## HfV (P-6m2, No. 187), at 10 GPa
DFT (PBEsol) results
volumetric strain: -6.955 %